[r²SCAN] Si3N4 [P31c], α-Si3N4-type, uniaxial-stress tension in the [10-10] direction, remaining stresses relaxed: stiffness of the softest long-wavelength acoustic wave (at 17.5% tensile strain) = 51.9 GPa
[r²SCAN] WC [P-6m2], WC-type, equibiaxial tensile strain in the (11-20) plane, relaxed along the plane normal: stiffness of the softest long-wavelength acoustic wave (at 8% biaxial strain) = 134.2 GPa, stiffness of the softest long-wavelength acoustic wave (at 10% biaxial strain) = 50.1 GPa
[r²SCAN] Ru [Fm-3m], uniaxial deformation normal to the (111) planes, Poisson effect suppressed (remark: run without spin, though a magnetic state lies lower at the highest stress; past the first instability in r2SCAN): stiffness of the softest long-wavelength acoustic wave (at 6% tensile strain) = 89.5 GPa, stiffness of the softest long-wavelength acoustic wave (at 9% tensile strain) = 68.7 GPa, stiffness of the softest long-wavelength acoustic wave (at 15% tensile strain) = 45.6 GPa
[r²SCAN] V2AlC [P6_3/mmc], MAX phase, [2-1-10] uniaxial tension, transverse stresses relaxed (remark: run without spin, though a magnetic state lies lower at the highest stress): stiffness of the softest long-wavelength acoustic wave (at 12.5% tensile strain) = 59.8 GPa, stiffness of the softest long-wavelength acoustic wave (at 17.5% tensile strain) = 12.3 GPa
[r²SCAN] MoP [P-6m2], WC structure, sheared on the (10-10) plane in the [-12-10] direction, all other stresses zero: stiffness of the softest long-wavelength acoustic wave (at 21% shear strain) = 9.2 GPa
[r²SCAN] CdTe [F-43m], compressed along the [111] axis, cell otherwise free to relax (remark: past the first instability in r2SCAN): stiffness of the softest long-wavelength acoustic wave (at 26% compressive strain) = -1.6 GPa
[r²SCAN] BAs [F-43m], constant hydrostatic P = 8 GPa, tension ∥ [111], other σij relaxed, σ and ε referenced to the state under P alone: stiffness of the softest long-wavelength acoustic wave (at 15% tensile strain) = 58.6 GPa
[r²SCAN] NbC [Fm-3m], in tension along [100], other stresses relaxed: stiffness of the softest long-wavelength acoustic wave (at 5% tensile strain) = 152.0 GPa
[r²SCAN] Rh [Fm-3m], in compression along [110], other stresses relaxed (remark: past the first instability in r2SCAN): stiffness of the softest long-wavelength acoustic wave (at 12% compressive strain) = 36.9 GPa, stiffness of the softest long-wavelength acoustic wave (at 17.3% compressive strain) = -95.9 GPa
[r²SCAN] CoAl [Pm-3m], compressed along the [100] axis, cell otherwise free to relax (remark: run without spin, though a magnetic state lies lower at the highest stress): stiffness of the softest long-wavelength acoustic wave (at 4% compressive strain) = 56.5 GPa, stiffness of the softest long-wavelength acoustic wave (at 6% compressive strain) = 24.1 GPa
[r²SCAN] Ag [Fm-3m], stretched along [211], otherwise unconstrained: stiffness of the softest long-wavelength acoustic wave (at 5% tensile strain) = 5.9 GPa, stiffness of the softest long-wavelength acoustic wave (at 7.5% tensile strain) = 0.1 GPa
[r²SCAN] Mo3Si [Pm-3n], Cr3Si-type structure, in shear on (001) along [010], other stresses relaxed: stiffness of the softest long-wavelength acoustic wave (at 21% shear strain) = 51.4 GPa, stiffness of the softest long-wavelength acoustic wave (at 28% shear strain) = 29.4 GPa
[r²SCAN] NiSi2 [Fm-3m], fluorite, sheared on the (001) plane in the [110] direction, all other stresses relaxed to zero: stiffness of the softest long-wavelength acoustic wave (at 24.5% shear strain) = 16.8 GPa
[r²SCAN] Hf [P6_3/mmc], stretched along [10-10], otherwise unconstrained: stiffness of the softest long-wavelength acoustic wave (at 5% tensile strain) = 40.6 GPa
[r²SCAN] Ti2AlC [P6_3/mmc], MAX phase, [0001] uniaxial tension, transverse stresses relaxed: stiffness of the softest long-wavelength acoustic wave (at 17.5% tensile strain) = 34.9 GPa
[r²SCAN] CuZn [Pm-3m], fully relaxed (112)[-1-11] shear deformation: stiffness of the softest long-wavelength acoustic wave (at 5.2% shear strain) = 7.7 GPa